{"compound": "rhombohedral indium gallium zinc oxide", "space_group": "R3m", "system": "Cd incorporated on the Ga sublattice (CdGa)", "method": "DD-RSH-CAM", "magnitude of the Cd displacement from its lattice site for defect charge +1 [Å]": 0.12}